First-principles data

| compound | space group | method | result | measured |
|---|---|---|---|---|
| monoclinic YFe₂O₄ | #13 | r²SCAN | maximum atomic magnetic moment μ_max 3.61 μ_B; μ_0M_s 0.00 T; energetic preference for ferromagnetism over the lowest-lying alternative ordering -45 meV per magnetic atom | - |
| hexagonal Pd₂Au₇P | #187 | r²SCAN | rigidity modulus 20 GPa; Young's modulus (Y) 58 GPa | - |
| KVSe2 | Immm | r2SCAN+rVV10 | density 3.54 g/cm^3; E_compound − E_competing phases 100 meV/atom; E_coh 3.91 eV per atom | - |
| tetragonal MoFeCoP | #121 | PBE | maximum atomic magnetic moment μ_max 1.82 μ_B; μ_0M_s 0.50 T; abs((N_↑ − N_↓)/(N_↑ + N_↓)) at EF 14 %; energetic preference for ferromagnetism over the lowest-lying alternative ordering 9 meV per magnetic atom | - |
| cubic Hf₃Pt | #223 | PBE | rigidity modulus 39.1 GPa; Young's modulus (Y) 107 GPa | - |
| Zr3V2Ge3B | P63/mcm | r²SCAN | enthalpy of formation -0.8 eV per atom | - |
| orthorhombic MgNiCrO₄ | #74 | r²SCAN | enthalpy of formation -2.1 eV per atom | - |
| AgAsSe2 | R-3m | HSE06 | theoretical smallest valence-to-conduction band separation at the same k-point 1.23 eV | AgAsSe2 (rocksalt (B1), Fm-3m): band gap = 0.9 eV |
| cubic ScCo₅ | #216 | r²SCAN | net magnetic moment μ 1.3 μB/atom | - |
| orthorhombic Sc₂TiB₅C | #38 | r2SCAN+rVV10 | bulk elastic modulus 229 GPa | - |
| tetragonal Mn₃Ni₂Al | #123 | r²SCAN | enthalpy of formation -0.3 eV per atom | - |
| NbMo2Co2B5 | Cmcm | r²SCAN | V/N 9 Å3/atom | - |
| GdO(OH) | P21/m | r²SCAN | net magnetic moment μ 0.0 μB/atom | - |
| U2Be | P6/mmm | r²SCAN | theoretical VBM–CBM gap 0.0 eV | - |
| cubic Th₃InN | #221 | r²SCAN | density 10.92 g/cm^3; E_compound − E_competing phases 22 meV/atom; E_coh 5.84 eV per atom; electronic density of states at the Fermi level N(EF) 0.87 per eV per atom | - |
| monoclinic RbRuBrF₅ | #11 | r2SCAN+rVV10 | V/N 18 Å3/atom | - |